PBEsol gives a C dopant on a N site (C_N) (next to 1 Hf and 5 Zr) in ordered Hf₀.₆Zr₀.₄N (space group I4/mmm, tetragonal) (substituted fraction x = 1/25) a D(E) averaged from about 0.4 eV below to about 0.4 eV above EF of 0.317 states/eV per atom.
r²SCAN+D3(BJ) predicts that an isolated sheet of Hf₂VSe₃Te₃ (space group Cm, monoclinic) (2 layers thick) has a magnetic moment of 0.2 μ_B/atom.